Computed values

* hexagonal AlB<sub>8</sub>Ta<sub>3</sub> [#191]: r²SCAN+D3(BJ)-ATM density of states within about 0.4 eV of the Fermi level 0.232 states/eV per atom
* monoclinic Ca<sub>3</sub>Pd<sub>4</sub>Sn<sub>2</sub> [#12]: SevenNet-l3i5 (machine-learned potential) lowest optical phonon at the zone centre (negative if imaginary) 42.73 cm⁻¹
* monoclinic Al<sub>2</sub>GaInN<sub>3</sub>P [#8]: PBEsol+D3(BJ) (remark: doubtful: it includes the strain energy of another functional's geometry) energy of mixing from Ga2Al2N3P and In2Al2N3P in the Cmm2 structure 12.36 meV/atom
* tetragonal BaFLaS<sub>2</sub> [#129]: HSE06 hybrid DFT calculated band gap 1.3 eV